With RPBE, we obtain for a near-interface Ga dangling bond backed by three N, SiO₂ on the polar faces of Al₀.₂₅Ga₀.₇₅N (0.6 Å into the Al0.25Ga0.75N from interface 1, the metal face, (0001), of Al0.25Ga0.75N against SiO2, total charge 0, reaction: among the atoms of Ga-H + H2O, a step that breaks Ga-H and O-H and forms Ga-O and H-H) (remark: one path at one site in one model; not checked against measurements) an energy of the initial state relative to the neutral passivated site alone and H2O in the gas of -1.29 eV and an energy of the final state relative to the neutral passivated site alone and H2O in the gas of -0.54 eV. With HSE06, we obtain for a Ge dangling bond (backed by two O and one Ge) near the interface of GeO2 on Ge(001) (model 2) (1.1 Å into the amorphous GeO2 from interface 1, total charge 0, reaction: Ge-H + H2O → Ge-OH + H2) (remark: one path at one site in one model; an end point may not be fully relaxed; not checked against measurements) an energy of the initial state relative to the neutral passivated site alone and H2O in the gas of 0.09 eV. Calculations on a Si dangling bond (backed by two N and one O) near the interface of Si4O5N2 on Si(001) (1.9 Å into the amorphous Si4O5N2 from interface 1, total charge 0, reaction: Si-Cl + H2O → Si-OH + HCl) with HSE06 (remark: one path at one site in one model; not checked against measurements) yield an energy of the initial state relative to the neutral passivated site alone and H2O in the gas of -0.16 eV and an energy of the final state relative to the neutral passivated site alone and H2O in the gas of -0.49 eV.